First-principles data

Within HSE06, a vanadium-on-Al substitution in α-Al₂O₃ (charge +1, spin 1/2, about C1 symmetry, nucleus: Al with 6 O at 1.84 to 1.98 Å, 3.55 Å from the atom with the most spin) (remark: the isotropic part lacks core polarization) is found to have an aluminum-27 A-tensor principal value closest to zero of 6.44 MHz, a principal ²⁷Al hyperfine coupling of second-largest magnitude of 6.55 MHz and a principal ²⁷Al hyperfine coupling of largest magnitude of 9.61 MHz.
A N–Y defect pair (Nᵢ–Y_Al) in AlN (charge 0, spin 1/2, about Cs symmetry, nucleus: Al with 4 N at 1.85 to 1.90 Å, 4.41 Å from the atom with the most spin, mean of 2 alike) was studied in HSE06 (remark: the isotropic part lacks core polarization), where its aluminum-27 A-tensor principal value closest to zero equals 1.99 MHz, its principal ²⁷Al hyperfine coupling of second-largest magnitude equals 2.08 MHz and its principal ²⁷Al hyperfine coupling of largest magnitude equals 3.50 MHz.